DFT results

crystal & case & functional & remark & result \\
\hline
oxidation of the Si–H bond in the silicon cluster model Si(SiH$_{3}$)$_{3}$–H by aqueous H$_{2}$O$_{2}$ & etchant 1 mol/L, concerted oxidation, no added explicit water molecules & ωB97M-V/SMD//B3LYP-D4 & this method missed its lab check; the change with temperature is unreliable; a closed shell was kept, though an open one is lower; B3LYP-D4 and ωB97M-V disagree, so the saddle may be misplaced; probably too high, as this functional overestimates saddles with a long O-O bond & Gibbs free energy of activation ΔG‡ at 80 °C for the greatest climb from the reactants or any previously reached minimum 191.3 kJ mol⁻¹; log10 of the reaction rate per bond in 1/s from the Eyring equation at 80 °C with 1 M etchant -15.4 \\
the aqueous cleavage of the In-O bond of In(OH)2(H2O)-OZn(OH)(H2O)2 (a cluster model of an oxide of In, Ga, Zn or Sn, such as IGZO or ITO) by acid hydrolysis with H3O⁺ & 3 further explicit waters, etchant at 1 mol/L, hydrolysis & ωB97M-V/SMD//B3LYP-D4 & this method missed its lab check; the change with temperature is unreliable; the metal has fewer neighbors than in many solids, so may react far more easily than its film; the metal may hold too few waters; ωB97M-V's barriers on metals are below measured ones; forms with a further bridge, which can be much lower, were left out & Gibbs free energy of activation ΔG‡ at 80 °C for the greatest climb from the reactants or any previously reached minimum 40.5 kJ mol⁻¹; log10 of the reaction rate per bond in 1/s from the Eyring equation at 80 °C with 1 M etchant 6.9; Gibbs free energy of activation ΔG‡ at 160 °C for the greatest climb from the reactants or any previously reached minimum 43.1 kJ mol⁻¹; log10 of the reaction rate per bond in 1/s from the Eyring equation at 160 °C with 1 M etchant 7.8 \\
the aqueous cleavage of the Si-N bond of Si(NH2)3-NH2 (a cluster model of silicon nitride) by water & 4 further explicit waters, in pure water, associative path & ωB97M-V/SMD//B3LYP-D4 & this method missed its lab check; the change with temperature is unreliable; ωB97M-V's Si-N barriers are far below those from measured etch rates & Gibbs free energy of activation ΔG‡ at 80 °C for the greatest climb from the reactants or any previously reached minimum 85.8 kJ mol⁻¹; base-10 logarithm of the per-bond Eyring rate (s⁻¹) in neat water at 80 °C 0.2; Gibbs free energy of activation ΔG‡ at 160 °C for the greatest climb from the reactants or any previously reached minimum 100.6 kJ mol⁻¹; base-10 logarithm of the per-bond Eyring rate (s⁻¹) in neat water at 160 °C 0.8 \\
aqueous-phase reaction Si(CH$_{2}$CH$_{2}$CF$_{3}$)(OH)$_{2}$-OSiH$_{3}$ + HF + H$_{3}$O⁺ breaking the Si-O bond (cluster model of a low-k film or silane monolayer) & associative reaction path, 1 M etchant as a preformed complex, 3 added explicit waters & ωB97M-V/SMD//B3LYP-D4 & this method missed its lab check; the change with temperature is unreliable & Gibbs free energy of activation ΔG‡ at 80 °C for the greatest climb from the reactants or any previously reached minimum 83.0 kJ mol⁻¹; lg(k/s⁻¹) per bond from Eyring theory at 80 °C and c(preassociated etchant) = 1 mol/L 0.6 \\
the aqueous cleavage of the Si-N bond of Si(NHSiH3)(NH2)2-NHSiH3 (a cluster model of silicon nitride) by HF2⁻ with NH4⁺ & 3 further explicit waters, etchant at 1 mol/L, its parts already together, associative path & ωB97M-V/SMD//B3LYP-D4 & this method missed its lab check; the change with temperature is unreliable; probably overstates the barrier, as another protonated group would leave first; ωB97M-V's Si-N barriers are far below those from measured etch rates & Gibbs free energy of activation ΔG‡ at 80 °C for the greatest climb from the reactants or any previously reached minimum 46.1 kJ mol⁻¹; lg(k/s⁻¹) per bond from Eyring theory at 80 °C and c(preassociated etchant) = 1 mol/L 6.0 \\
the aqueous cleavage of the Si-N bond of Si(NH2)2(OH)-NHSiH3 (a cluster model of silicon nitride) by HF & no further explicit waters, etchant at 1 mol/L, associative path & ωB97M-V/SMD//B3LYP-D4 & this method missed its lab check; the change with temperature is unreliable; probably overstates the barrier, as another protonated group would leave first; ωB97M-V's Si-N barriers are far below those from measured etch rates & Gibbs free energy of activation ΔG‡ at 80 °C for the greatest climb from the reactants or any previously reached minimum 117.1 kJ mol⁻¹; log10 of the reaction rate per bond in 1/s from the Eyring equation at 80 °C with 1 M etchant -4.5 \\
the aqueous cleavage of the Si-F bond of Si(SiH3)3-F (a cluster model of silicon after a halogen's etch) by acid hydrolysis with H3O⁺ & 4 further explicit waters, etchant at 1 mol/L, associative path & ωB97M-V/SMD//B3LYP-D4 & this method missed its lab check; the change with temperature is unreliable; rough, as its top isn't a saddle; probably too high, as the hydronium must stay beside the bond & Gibbs free energy of activation ΔG‡ at 80 °C for the greatest climb from the reactants or any previously reached minimum 78.0 kJ mol⁻¹; log10 of the reaction rate per bond in 1/s from the Eyring equation at 80 °C with 1 M etchant 1.3; Gibbs free energy of activation ΔG‡ at 160 °C for the greatest climb from the reactants or any previously reached minimum 90.4 kJ mol⁻¹; log10 of the reaction rate per bond in 1/s from the Eyring equation at 160 °C with 1 M etchant 2.1 \\
the aqueous cleavage of the Sc-N bond of ScF2(H2O)-NHSc(OH)2(H2O) (a cluster model of ScN) by HCl & 3 further explicit waters, etchant at 1 mol/L, its parts already together, a path on which the metal first binds the new group & ωB97M-V/SMD//B3LYP-D4 & this method missed its lab check; the change with temperature is unreliable; the metal has fewer neighbors than in many solids, so may react far more easily than its film; the metal may hold too few waters; ωB97M-V's barriers on metals are below measured ones; forms with a further bridge, which can be much lower, were left out & Gibbs free energy of activation ΔG‡ at 80 °C for the greatest climb from the reactants or any previously reached minimum 61.2 kJ mol⁻¹; lg(k/s⁻¹) per bond from Eyring theory at 80 °C and c(preassociated etchant) = 1 mol/L 3.8 \\
HF$_{2}$⁻-induced Si–O bond scission in Si(CH$_{3}$)(OH)$_{2}$–OSiH$_{3}$ (low-k OSG cluster model) in aqueous solution & no additional explicit H2O molecules, 1 mol/L etchant, associative route & ωB97M-V/SMD//B3LYP-D4 & this method missed its lab check; the change with temperature is unreliable; with so few waters the barrier may be far off & Gibbs free energy of activation ΔG‡ at 80 °C for the greatest climb from the reactants or any previously reached minimum 44.6 kJ mol⁻¹; log10 of the reaction rate per bond in 1/s from the Eyring equation at 80 °C with 1 M etchant 6.3 \\
the aqueous cleavage of the Si-N bond of Si(OH)F2-NHSiH3 (a cluster model of silicon nitride) by H2F3⁻ & 3 further explicit waters, etchant at 1 mol/L, associative path & ωB97M-V/SMD//B3LYP-D4 & this method missed its lab check; the change with temperature is unreliable; ωB97M-V's Si-N barriers are far below those from measured etch rates & Gibbs free energy of activation ΔG‡ at 80 °C for the greatest climb from the reactants or any previously reached minimum 35.1 kJ mol⁻¹; log10 of the reaction rate per bond in 1/s from the Eyring equation at 80 °C with 1 M etchant 7.7 \\
attack of aqueous HF on Si(SiH$_{3}$)$_{3}$–H (molecular model of Si) with Si–H bond rupture & 1 additional explicit water molecule(s), etchant 1 mol/L, direct mechanism without adduct & ωB97M-V/SMD//B3LYP-D4 & this method missed its lab check; the change with temperature is unreliable & Gibbs free energy of activation ΔG‡ at 80 °C for the greatest climb from the reactants or any previously reached minimum 161.3 kJ mol⁻¹; log10 of the reaction rate per bond in 1/s from the Eyring equation at 80 °C with 1 M etchant -11.0 \\
the aqueous cleavage of the Ge-Ge bond of GeH(GeH3)(OH)-GeH3 (a cluster model of germanium) by water (helped by NH3) & 3 further explicit waters, etchant at 1 mol/L, associative path & ωB97M-V/SMD//B3LYP-D4 & this method missed its lab check; the change with temperature is unreliable; ωB97M-V's barriers for Ge and SiGe are far above those from measured etch rates & Gibbs free energy of activation ΔG‡ at 80 °C for the greatest climb from the reactants or any previously reached minimum 127.3 kJ mol⁻¹; log10 of the reaction rate per bond in 1/s from the Eyring equation at 80 °C with 1 M etchant -6.0 \\
aqueous cleavage of the Si-Si bond of SiH(OSiH3)(SiH3)-SiH3 (a cluster model of silicon's native oxide) by acid hydrolysis with H3O⁺ & 3 additional explicit water molecules, 1 M etchant, direct pathway without adduct formation & ωB97M-V/SMD//B3LYP-D4 & this method missed its lab check; the change with temperature is unreliable; probably too high, as the hydronium must stay beside the bond & Gibbs free energy of activation ΔG‡ at 80 °C for the greatest climb from the reactants or any previously reached minimum 174.8 kJ mol⁻¹; log10 of the reaction rate per bond in 1/s from the Eyring equation at 80 °C with 1 M etchant -13.0; Gibbs free energy of activation ΔG‡ at 160 °C for the greatest climb from the reactants or any previously reached minimum 191.6 kJ mol⁻¹; log10 of the reaction rate per bond in 1/s from the Eyring equation at 160 °C with 1 M etchant -10.1 \\
the aqueous cleavage of the Si-O bond of Si(CH3)2(OH)-OH (a cluster model of a low-k organosilicate) by water & 3 further explicit waters, in pure water, associative path & ωB97M-V/SMD//B3LYP-D4 & this method missed its lab check; the change with temperature is unreliable & Gibbs free energy of activation ΔG‡ at 80 °C for the greatest climb from the reactants or any previously reached minimum 147.2 kJ mol⁻¹; base-10 logarithm of the per-bond Eyring rate (s⁻¹) in neat water at 80 °C -8.9; Gibbs free energy of activation ΔG‡ at 160 °C for the greatest climb from the reactants or any previously reached minimum 162.6 kJ mol⁻¹; base-10 logarithm of the per-bond Eyring rate (s⁻¹) in neat water at 160 °C -6.7 \\
water-induced Si–Si bond scission in the Si(OH)$_{3}$-SiF$_{3}$ cluster model of silicon in aqueous solution & 3 additional explicit water molecules, pure water, associative mechanism & ωB97M-V/SMD//B3LYP-D4 & this method missed its lab check; the change with temperature is unreliable & Gibbs free energy of activation ΔG‡ at 80 °C for the greatest climb from the reactants or any previously reached minimum 59.5 kJ mol⁻¹; base-10 logarithm of the per-bond Eyring rate (s⁻¹) in neat water at 80 °C 4.1; Gibbs free energy of activation ΔG‡ at 160 °C for the greatest climb from the reactants or any previously reached minimum 72.5 kJ mol⁻¹; base-10 logarithm of the per-bond Eyring rate (s⁻¹) in neat water at 160 °C 4.2 \\
the aqueous cleavage of the Si-N bond of Si(NH2)2(OH)-NH2 (a cluster model of silicon nitride) by H3PO4 with H3O⁺ & 3 further explicit waters, etchant at 1 mol/L, its parts already together, associative path & ωB97M-V/SMD//B3LYP-D4 & this method missed its lab check; the change with temperature is unreliable; ωB97M-V's Si-N barriers are far below those from measured etch rates & Gibbs free energy of activation ΔG‡ at 80 °C for the greatest climb from the reactants or any previously reached minimum 38.6 kJ mol⁻¹; lg(k/s⁻¹) per bond from Eyring theory at 80 °C and c(preassociated etchant) = 1 mol/L 7.2; Gibbs free energy of activation ΔG‡ at 160 °C for the greatest climb from the reactants or any previously reached minimum 36.7 kJ mol⁻¹; lg(k/s⁻¹) per bond from Eyring theory at 160 °C and c(preassociated etchant) = 1 mol/L 8.5 \\
the aqueous cleavage of the Ge-H bond of GeH2(GeH3)-H (a cluster model of germanium) by HF with H3O⁺ & 3 further explicit waters, etchant at 1 mol/L, its parts already together, direct path with no adduct & ωB97M-V/SMD//B3LYP-D4 & this method missed its lab check; the change with temperature is unreliable; ωB97M-V's barriers for Ge and SiGe are far above those from measured etch rates & Gibbs free energy of activation ΔG‡ at 80 °C for the greatest climb from the reactants or any previously reached minimum 143.9 kJ mol⁻¹; lg(k/s⁻¹) per bond from Eyring theory at 80 °C and c(preassociated etchant) = 1 mol/L -8.4 \\
Si-Si oxidation in the SiH(SiH$_{3}$)(OH)-SiH$_{3}$ silicon cluster model by H$_{2}$SO$_{5}$(aq) & nonconcerted oxidation, 3 additional explicit H₂O, 1 M preformed etchant complex & ωB97M-V/SMD//B3LYP-D4 & this method missed its lab check; the change with temperature is unreliable; probably too high, as this functional overestimates saddles with a long O-O bond & Gibbs free energy of activation ΔG‡ at 80 °C for the greatest climb from the reactants or any previously reached minimum 101.3 kJ mol⁻¹; lg(k/s⁻¹) per bond from Eyring theory at 80 °C and c(preassociated etchant) = 1 mol/L -2.1; Gibbs free energy of activation ΔG‡ at 130 °C for the greatest climb from the reactants or any previously reached minimum 109.7 kJ mol⁻¹; lg(k/s⁻¹) per bond from Eyring theory at 130 °C and c(preassociated etchant) = 1 mol/L -1.3 \\
the aqueous cleavage of the Hf-O bond of Hf(OSiH3)2(OH)-OSiH3 (a cluster model of a silicate of Hf) by OH⁻ & 3 further explicit waters, etchant at 1 mol/L, hydrolysis & ωB97M-V/SMD//B3LYP-D4 & this method missed its lab check; the change with temperature is unreliable; the metal has fewer neighbors than in many solids, so may react far more easily than its film; the metal may hold too few waters; ωB97M-V's barriers on metals are below measured ones; forms with a further bridge, which can be much lower, were left out & Gibbs free energy of activation ΔG‡ at 80 °C for the greatest climb from the reactants or any previously reached minimum 61.8 kJ mol⁻¹; log10 of the reaction rate per bond in 1/s from the Eyring equation at 80 °C with 1 M etchant 3.7 \\
aqueous cleavage of the Ge-Ge bond of GeH2-Ge on an edge of a ten-atom cage cut from germanium and capped with H, as on a (100) face (a cluster model of germanium) by water & microsolvated by 3 additional waters, in pure water, direct adduct-free channel & ωB97M-V/SMD//B3LYP-D4 & this method missed its lab check; the change with temperature is unreliable; rough, as its top isn't a saddle; ωB97M-V's barriers for Ge and SiGe are far above those from measured etch rates & Gibbs free energy of activation ΔG‡ at 80 °C for the greatest climb from the reactants or any previously reached minimum 173.0 kJ mol⁻¹; base-10 logarithm of the per-bond Eyring rate (s⁻¹) in neat water at 80 °C -12.7; Gibbs free energy of activation ΔG‡ at 160 °C for the greatest climb from the reactants or any previously reached minimum 185.4 kJ mol⁻¹; base-10 logarithm of the per-bond Eyring rate (s⁻¹) in neat water at 160 °C -9.4 \\
aqueous cleavage of the Si-C bond of Si(OH)2-CH2 in the ring Si(OH)2CH2(SiH2CH2) (a cluster model of SiC or SiCO) by HF & 3 extra explicit H2O, [etchant] = 1 M, associative pathway & ωB97M-V/SMD//B3LYP-D4 & this method missed its lab check; the change with temperature is unreliable & Gibbs free energy of activation ΔG‡ at 80 °C for the greatest climb from the reactants or any previously reached minimum 107.0 kJ mol⁻¹; log10 of the reaction rate per bond in 1/s from the Eyring equation at 80 °C with 1 M etchant -3.0 \\
Si(OH)$_{3}$–CH$_{3}$ + H$_{3}$O⁺(aq) (Si–C acid hydrolysis, low-k OSG cluster model) & microsolvated by 4 additional H2O, c(etchant) = 1 mol/L, dissociative path & ωB97M-V/SMD//B3LYP-D4 & this method missed its lab check; the change with temperature is unreliable; a structure keeps a stray imaginary mode; probably too high, as the hydronium must stay beside the bond & Gibbs free energy of activation ΔG‡ at 80 °C for the greatest climb from the reactants or any previously reached minimum 177.2 kJ mol⁻¹; log10 of the reaction rate per bond in 1/s from the Eyring equation at 80 °C with 1 M etchant -13.3; Gibbs free energy of activation ΔG‡ at 160 °C for the greatest climb from the reactants or any previously reached minimum 191.2 kJ mol⁻¹; log10 of the reaction rate per bond in 1/s from the Eyring equation at 160 °C with 1 M etchant -10.1 \\
the aqueous cleavage of the Si-O bond of Si(OH)3-OH by water (helped by NH3) & 3 further explicit waters, etchant at 1 mol/L, associative path & ωB97M-V/SMD//B3LYP-D4 & this method missed its lab check; the change with temperature is unreliable & Gibbs free energy of activation ΔG‡ at 80 °C for the greatest climb from the reactants or any previously reached minimum 69.7 kJ mol⁻¹; log10 of the reaction rate per bond in 1/s from the Eyring equation at 80 °C with 1 M etchant 2.6 \\
water-phase oxidation of Ge-H in the SiGe model cluster GeH(SiH$_{3}$)$_{2}$-H by H$_{2}$O$_{2}$ with HF & microsolvated by 3 additional waters, 1 M etchant with its components preassociated, oxidation in a single step & ωB97M-V/SMD//B3LYP-D4 & this method missed its lab check; the change with temperature is unreliable; B3LYP-D4 and ωB97M-V disagree, so the saddle may be misplaced; probably too high, as this functional overestimates saddles with a long O-O bond; ωB97M-V's barriers for Ge and SiGe are far above those from measured etch rates & Gibbs free energy of activation ΔG‡ at 80 °C for the greatest climb from the reactants or any previously reached minimum 157.5 kJ mol⁻¹; lg(k/s⁻¹) per bond from Eyring theory at 80 °C and c(preassociated etchant) = 1 mol/L -10.4 \\
wet-chemical oxidation of the Ge–Ge bond in the germanium model GeH$_{2}$(GeH$_{3}$)-GeH$_{3}$ with aqueous H$_{2}$O$_{2}$ as the oxidant & single-step oxidation in 1 M etchant, 6 extra water molecules treated explicitly & ωB97M-V/SMD//B3LYP-D4 & this method missed its lab check; the change with temperature is unreliable; ωB97M-V's barriers for Ge and SiGe are far above those from measured etch rates & Gibbs free energy of activation ΔG‡ at 80 °C for the greatest climb from the reactants or any previously reached minimum 187.7 kJ mol⁻¹; log10 of the reaction rate per bond in 1/s from the Eyring equation at 80 °C with 1 M etchant -14.9 \\
aqueous cleavage of the Si-Si bond of SiF2-Si on an edge of a ten-atom cage cut from silicon and capped with H, as on a (100) face (a cluster model of silicon) by acid hydrolysis with H3O⁺ & 3 extra explicit H2O, [etchant] = 1 M, associative pathway & ωB97M-V/SMD//B3LYP-D4 & this method missed its lab check; the change with temperature is unreliable; rough, as its top isn't a saddle; probably too high, as the hydronium must stay beside the bond & Gibbs free energy of activation ΔG‡ at 80 °C for the greatest climb from the reactants or any previously reached minimum 143.7 kJ mol⁻¹; log10 of the reaction rate per bond in 1/s from the Eyring equation at 80 °C with 1 M etchant -8.4; Gibbs free energy of activation ΔG‡ at 160 °C for the greatest climb from the reactants or any previously reached minimum 161.3 kJ mol⁻¹; log10 of the reaction rate per bond in 1/s from the Eyring equation at 160 °C with 1 M etchant -6.5 \\
aqueous cleavage of the Si-Si bond of SiF-Si at a corner of a ten-atom cage cut from silicon and capped with H, as on a (111) face (a cluster model of silicon) by water (helped by H3PO4) & 3 extra explicit H2O, [etchant] = 1 M, associative pathway & ωB97M-V/SMD//B3LYP-D4 & this method missed its lab check; the change with temperature is unreliable & Gibbs free energy of activation ΔG‡ at 80 °C for the greatest climb from the reactants or any previously reached minimum 118.7 kJ mol⁻¹; log10 of the reaction rate per bond in 1/s from the Eyring equation at 80 °C with 1 M etchant -4.7; Gibbs free energy of activation ΔG‡ at 160 °C for the greatest climb from the reactants or any previously reached minimum 135.9 kJ mol⁻¹; log10 of the reaction rate per bond in 1/s from the Eyring equation at 160 °C with 1 M etchant -3.4 \\
HF-induced splitting of Ti(OH)$_{3}$-OTi(OH)$_{3}$ (TiO$_{2}$ model cluster) at its Ti–O bond under aqueous conditions & no extra explicit H2O, [etchant] = 1 M, pathway where the new group coordinates to the metal first & ωB97M-V/SMD//B3LYP-D4 & this method missed its lab check; the change with temperature is unreliable; the metal has fewer neighbors than in many solids, so may react far more easily than its film; the metal may hold too few waters; ωB97M-V's barriers on metals are below measured ones; forms with a further bridge, which can be much lower, were left out & Gibbs free energy of activation ΔG‡ at 80 °C for the greatest climb from the reactants or any previously reached minimum 71.7 kJ mol⁻¹; log10 of the reaction rate per bond in 1/s from the Eyring equation at 80 °C with 1 M etchant 2.3 \\
aqueous cleavage of the Si-Si bond of SiH(OSiH3)(SiH3)-SiH3 (a cluster model of silicon's native oxide) by water (helped by NH3) & 3 extra explicit H2O, [etchant] = 1 M, associative pathway & ωB97M-V/SMD//B3LYP-D4 & this method missed its lab check; the change with temperature is unreliable & Gibbs free energy of activation ΔG‡ at 80 °C for the greatest climb from the reactants or any previously reached minimum 63.2 kJ mol⁻¹; log10 of the reaction rate per bond in 1/s from the Eyring equation at 80 °C with 1 M etchant 3.5 \\
acid hydrolysis of the Si–O bond in SiF$_{3}$-OZr(OH)$_{3}$ (zirconium silicate cluster model) with H$_{3}$O⁺ in aqueous solution & 3 extra explicit H2O, [etchant] = 1 M, associative pathway & ωB97M-V/SMD//B3LYP-D4 & this method missed its lab check; the change with temperature is unreliable; the metal has fewer neighbors than in many solids, so may react far more easily than its film; the metal may hold too few waters; forms with a further bridge, which can be much lower, were left out & Gibbs free energy of activation ΔG‡ at 80 °C for the greatest climb from the reactants or any previously reached minimum 60.1 kJ mol⁻¹; log10 of the reaction rate per bond in 1/s from the Eyring equation at 80 °C with 1 M etchant 4.0; Gibbs free energy of activation ΔG‡ at 160 °C for the greatest climb from the reactants or any previously reached minimum 64.7 kJ mol⁻¹; log10 of the reaction rate per bond in 1/s from the Eyring equation at 160 °C with 1 M etchant 5.2 \\
aqueous OH⁻ etching of the Si-O bond of Si(CH$_{3}$)$_{2}$-O in the ring cluster Si(CH$_{3}$)$_{2}$O(SiH$_{2}$O)$_{3}$ (model of a low-k organosilicate dielectric) & 3 extra explicit H2O, [etchant] = 1 M, associative pathway & ωB97M-V/SMD//B3LYP-D4 & this method missed its lab check; the change with temperature is unreliable & Gibbs free energy of activation ΔG‡ at 80 °C for the greatest climb from the reactants or any previously reached minimum 78.6 kJ mol⁻¹; log10 of the reaction rate per bond in 1/s from the Eyring equation at 80 °C with 1 M etchant 1.2 \\
Si–N bond cleavage by aqueous OH⁻ in the silicon nitride cluster model Si(NH$_{2}$)$_{2}$(OH)-NHSiH$_{3}$ & 2 extra explicit H2O, [etchant] = 1 M, associative pathway & ωB97M-V/SMD//B3LYP-D4 & this method missed its lab check; the change with temperature is unreliable; ωB97M-V's Si-N barriers are far below those from measured etch rates & Gibbs free energy of activation ΔG‡ at 80 °C for the greatest climb from the reactants or any previously reached minimum 67.3 kJ mol⁻¹; log10 of the reaction rate per bond in 1/s from the Eyring equation at 80 °C with 1 M etchant 2.9 \\